First-principles data

Calculations on rhombohedral AuRhO2 in #166 with PBEsol yield an effective mass of electrons of 0.51 mₑ. With PBEsol, we obtain for CdHgZnSe3 in P3m1 a shear modulus (VRH average) of 17.24 GPa, a modulus of elasticity (Hill average) of 46.83 GPa, a C11 of 79.56 GPa, a C12 of 40.97 GPa, a C13 of 39.68 GPa and a C33 of 95.75 GPa.